Computed values

Calculations on the (11-1) surface of Ba2GeP2 (space group P21/c) (ending in P over Ba) with r2SCAN+rVV10 yield a vertical relaxation of surface phosphorus (negative towards the centre of the slab) of -0.09 Å.

Calculations on a substitutional Tm impurity at the Cu site in MoCu₂S₄ (space group P4̄2m, No. 111) with r2SCAN+rVV10 with HSE06 band edges (remark: further charges may be stable) yield a N_unpaired (excluding 4f, q = +2) of 0.00, a N_unpaired (excluding 4f, q = +1) of 1 and a N_unpaired (excluding 4f, q = 0) of 2.

With r²SCAN, we obtain for the (112̄0) surface plane of MgHfO₃ (magnesium hafnate) (space group R3c) (O termination above 2 O) an E − E_VBM of occupied surface states of 0.84 eV, an unoccupied surface-state position below the conduction band edge of 0.85 eV and a mean in-plane tensile surface stress of 0.4 N/m.

With HSE06, we obtain for the (10-11) surface of alpha-Ga2O3 (space group R-3c) (ending in O over Ga, from the bulk band edges) an electron affinity of 4.48 eV. When Ga2O3 (β) is measured, the electron affinity is 4 eV (bulk).

Calculations on an O dopant on an As site (O_As) in As4 Cd1 Ge1 In2 (space group I4̄2m) with HSE06 yield an ε(+/0) − Ev of 0.47 eV and an Ec − ε(+/0) of 0.00 eV.

Calculations on the (010) surface of ZnNi4O5 (space group C2/m) (ending in ZnNi4O5 over ZnNi4O5) with r2SCAN+U yield a specific surface energy of 2.14 J/m^2.

With r²SCAN, we obtain for a neutral Pd vacancy in Pd20Te7 (space group R-3) (site 6c at 0 0 0.38, Pd-rich) a defect formation energy without geometry optimisation of 0.55 eV and a ΔM_net of 0.0 μ_B.

With r²SCAN, we obtain for the (11-3) surface of La2MgIrO6 (space group P21/c) (ending in O over 3 O, from the bulk band edges) an electron affinity of 4.48 eV.

With r²SCAN, we obtain for the Ge1 S5 Sc6 (131) surface (space group C2/m) (Ge1 S5 Sc6 termination above Ge1 S5 Sc6) a workfunction of 2.98 eV.

With r2SCAN with HSE06 band edges, we obtain for a C dopant on an O site (C_O) in Mg₃(BO₃)₂ (magnesium orthoborate) (space group Pnnm) (Wyckoff site 4g, x = 0.25, y = 0.68, z = 0) (remark: further charges may be stable) a full width at half maximum of the emission band at 300 K for electron capture at charge 0 of 0.80 eV.

With HSE06, we obtain for the Cd2 Mg2 Se1 Te3 (111̄) surface (space group C2) (CdTe termination above Te, from the bulk band edges) an electron affinity of 4.01 eV.

Calculations on the (110) surface of BiInO4 (space group P2/c) (ending in 2 O over BiIn) with r²SCAN yield a specific surface energy of 1.33 J/m^2.

Calculations on an O interstitial (Oᵢ) in wolframite-type gallium tantalate (space group P2/c) with r2SCAN with HSE06 band edges yield an ε(2+/+) − Ev of 0.89 eV, an Ec − ε(2+/+) of 4.26 eV, an ε(+/0) − Ev of 1.08 eV, an Ec − ε(+/0) of 4.06 eV, an ε(0/2−) − Ev of 2.96 eV and an Ec − ε(0/2−) of 2.19 eV.

Calculations on the As7 In8 P1 (100) surface (space group F4̄3m) (a half-occupied layer of In termination above As₃P and, on the other side, a half-occupied layer of In termination above 4 As) with r2SCAN+rVV10 yield an average surface energy of 0.89 J/m^2 and an average of the principal surface stresses (mean of both faces, tension positive) of 0.3 N/m.

With HSE06, we obtain for antisite S on the Sb sublattice (S_Sb) in Rb1 S2 Sb1 (space group P1̄) (Wyckoff position 2i (0.31, 0.42, 0.85)) an ε(+/−) − Ev of 1.03 eV and an Ec − ε(+/−) of 1.66 eV.

Calculations on the As3 S6 Sc1 (101̄) surface (space group P2₁/m) (As termination above S and S, from the bulk band edges) with r2SCAN+rVV10 yield an electron affinity of 4.39 eV.

With r2SCAN+U, we obtain for the Cr1 O6 Pd1 Sb1 (110) surface (space group P4₂nm) (3 O termination above Pd₂Cr₂Sb₂O₆) an unoccupied surface-state position below the conduction band edge of 0.16 eV and a mean in-plane tensile surface stress of 1.6 N/m.

With HSE06, we obtain for interstitial H (Hᵢ) in rutile germanium dioxide a spin magnetic moment in the +1 charge state of 0 μ_B.

Calculations on a neutral lattice vacancy (Va_Ag) in Ag (silver) (Ag-rich) with r²SCAN yield a ΔEf of 0.85 eV. As measured, Ag (fcc, Fm-3m) has a vacancy formation energy of 1.1 eV.

Calculations on a Te interstitial (Teᵢ) in Be1 Hg2 Te3 (space group Cmc2₁) with HSE06 yield an ε(2+/+) − Ev of 0.07 eV, an Ec − ε(2+/+) of 1.15 eV, an ε(+/0) − Ev of 0.18 eV and an Ec − ε(+/0) of 1.04 eV.

Calculations on a vacant Cs site (Va_Cs) in Cd1 Cs1 Er1 Te3 (space group Cmcm) with DD-RSH-CAM (remark: 4f levels left out) yield an ε(0/−) − Ev of 0.05 eV and an Ec − ε(0/−) of 2.51 eV.

Calculations on V on Mg's site in MgZnSe2 (space group Pmc21) with r2SCAN+rVV10 with HSE06 band edges yield a zero-phonon line (ZPL) for hole capture at q = 0 of 1.72 eV, a relaxation energy E_rel (hole capture, initial charge 0) of 0.48 eV, a mean energy of the phonons coupled to hole capture by a centre of charge 0 of 22 meV, a lower-bound estimate of the Huang–Rhys parameter S for hole trapping in charge state 0 of 21.4, a classical hole capture barrier from the configuration coordinate diagram (initial charge 0) of 0.80 eV and a peak emission energy Eem for hole capture at charge 0 (if radiative) of 1.24 eV.

With HSE06, we obtain for SbAs (antimony arsenide) (space group C2/m) a calculated 1L band gap of 0.92 eV.

Calculations on a vacant Sb site (Va_Sb) in Al3 Ge2 O14 Sb1 Sr3 (space group P321) (Δμ at the growth limit of lowest defect ΔHf) with r2SCAN with HSE06 band edges (remark: further charges may be stable) yield a defect formation energy of the -3 charge state for EF at the valence band edge of 15.54 eV, a defect formation energy of the -4 charge state for EF at the valence band edge of 18.11 eV and a defect formation energy of the -5 charge state for EF at the valence band edge of 22.39 eV.